Simulation summary

## α-cristobalite SiO<sub>2</sub>(101) surface with 4.9 single silanol groups/nm², reaction Al-O-H* + ZrCl4 → Al-O-ZrCl3* + HCl (next cycle's ligand exchange; following O-H* + AlMe3 → O-AlMe2* + CH4 and then O-AlMe2* + H2O → O-AlMe(OH)* + CH4 and then O-AlMe(OH)* + H2O → O-Al(OH)2* + CH4; the grafted Al is bonded to one O and one OH of the surface), simulation cell of area 1.63 nm²
r²SCAN+rVV10 results
remark: not checked against measurements; the starting surface has a lower form
adsorption energy before reaction (negative if bound): -1.79 eV
reaction energy (from the separated reactants to the separated products): -0.49 eV
reaction energy (from the separated reactants to the separated products, at the best site found): -0.69 eV
reaction energy (from the separated reactants to the adsorbed products, before desorption): -0.94 eV
desorption energy of the gaseous product: 0.45 eV

## stepped silicon (001)-(2×1) surface, rebonded SB edge structure, all other surface sites capped by H, reaction SnH4(g) → SnH3* + H* (dissociative adsorption) at the two atoms of the upper terrace's last dimer (bare Si and bare Si), surface supercell of 4.73 nm²
HSE06-D3(BJ)//r²SCAN+rVV10 results
remark: not checked against measurements
adsorption energy before reaction (negative if bound): -0.50 eV
reaction energy (from the separated reactants to the product): -2.67 eV